Simulation summary

| Crystal | Symmetry | Case | Functional | Remark | Result |
|---|---|---|---|---|---|
| reaction Ru(CH2CHCHCH2)(PhEt)* + O* → Ru(CH2CHCHCH2)* + cyclo[C(CH2CH3)(O)CHCHCHCHCH]* on Ru(0001) | - | PhEt: ethylbenzene | harmonic transition-state theory on optB88-vdW//rev-vdW-DF2 | the same calculation in rev-vdW-DF2 missed its lab check on barriers; the saddle is only one stage's, and another may be higher; a lower path, on which other bonds change too, may exist; the barrier may be far too high, as the path may not begin at the reactant's lowest pose; the path may not begin at the reactant's pose; DFT didn't follow the whole path | log10 of the reverse rate coefficient in s⁻¹ per surface site at 300 °C, for unit coverages of the reacting species 1.5 |
| amorphous InGaZnO4 | - | O atom (neighbours Ga at 1.96 Å (which has 3 O), Ga at 2.04 Å (5 O), In at 2.16 Å (5 O), Zn at 2.32 Å (5 O), Zn at 2.47 Å (4 O); 2.73 Å from the defect) at an O vacancy holding one H (charge 0; as H on metal; the missing O was bonded to 3 In and 1 Zn; nearest metals Zn at 1.8 Å, In at 2.2 Å, In at 2.4 Å, In at 2.6 Å and Zn at 3.0 Å) | HSE06 on r²SCAN geometries | not checked against measurements; a learned potential made the glass; it may ionize in a larger cell; this form is never the stable one in HSE06 | isotropic hyperfine interaction constant of the ¹⁷O nucleus -95.0 MHz; smallest-magnitude principal value of the ¹⁷O hyperfine tensor -85.0 MHz; intermediate-magnitude principal value of the ¹⁷O hyperfine tensor -85.0 MHz; largest-magnitude principal value of the ¹⁷O hyperfine tensor -115 MHz |
| reaction Rh(cod)(Cp)* → Rh(cod)* + (Cp)* on Rh(111) precovered with 7.6 CO per nm² | - | 1.57 nm² cell, cod: 1,5-cyclooctadiene | harmonic transition-state theory on rev-vdW-DF2 | this method missed its lab check on clean surfaces' barriers; the path may rise further; any barrier to entering the layer is left out; only an estimate, as no saddle converged; may be too fast, as any rise to the separated fragments isn't counted | log10 of the unblocked reaction probability per gas-surface encounter at 300 °C (no blocking by the layer) 0.0 |
| Ge2PtY | #71 | r2SCAN structure, axes a < b < c | HSE | - | ballistic-limit conductance per cross-sectional area, current crossing the (001) plane 0.253 ×10¹⁵ S/m²; ballistic-limit conductance per cross-sectional area, current crossing the (100) plane 0.341 ×10¹⁵ S/m²; ballistic-limit conductance per cross-sectional area, current crossing the (010) plane 0.190 ×10¹⁵ S/m²; ballistic-limit conductance per cross-sectional area, current crossing the (110) plane 0.322 ×10¹⁵ S/m²; ballistic-limit conductance per cross-sectional area, current crossing the (101) plane 0.340 ×10¹⁵ S/m²; ballistic-limit conductance per cross-sectional area, current crossing the (011) plane 0.221 ×10¹⁵ S/m² |
| gaseous WF5(SMe) | - | name: pentafluoro(methanethiolato)tungsten | G0W0@ωB97X-D3(BJ)//ωB97X-D3(BJ) | not checked against measurements | binding energy of the occupied level numbered 13 from the HOMO, degenerate sets counted once 17.1 eV; binding energy of the occupied level numbered 14 from the HOMO, degenerate sets counted once 17.6 eV; binding energy of the occupied level numbered 15 from the HOMO, degenerate sets counted once 18.0 eV; binding energy of the occupied level numbered 16 from the HOMO, degenerate sets counted once 18.1 eV; binding energy of the occupied level numbered 17 from the HOMO, degenerate sets counted once 18.8 eV; binding energy of the occupied level numbered 18 from the HOMO, degenerate sets counted once 21.3 eV |
| monoclinic ZrO2(-111) bearing 4.5 bridging OH per nm² (hydroxylated) | - | reaction O-H* + Zr(NEt2)4 → O-Zr(NEt2)3* + HNEt2 (first ligand exchange), 1.33 nm² cell | r²SCAN+rVV10 | this method missed its lab check on barriers; a barrierless path may exist | activation energy from the adsorbed state 0.19 eV; barrier height measured from the separated reactants -1.88 eV; transition-state energy relative to the adsorbed products 0.92 eV |
| reaction Mo((CH3)3CN)2Cl2* → Mo((CH3)3CN)2Cl* + Cl* on Mo(110) precovered with 6.8 Cl per nm² | - | 1.75 nm² cell | optB88-vdW//rev-vdW-DF2 | the same calculation in rev-vdW-DF2 missed its lab check on clean surfaces' barriers; a ligand has nearly left the adsorbed molecule; an earlier saddle may be higher | transition-state energy relative to the adsorbed reactant 0.26 eV |
| the second transition state in the aqueous cleavage of the Hf-O bond of Hf(OH)3-OHf(OH)3 (a cluster model of HfO2) by HF | - | 4 further explicit waters, etchant at 1 mol/L, a path on which the metal first binds the new group; at this point: 2 H transfers | ωB97M-V/SMD//B3LYP-D4 | - | Wiberg bond order (WBO) of the hafnium–oxygen bond to the leaving group 0.32; IAO charge on the central Hf atom 1.76 e; IAO charge on the leaving O -0.76 e |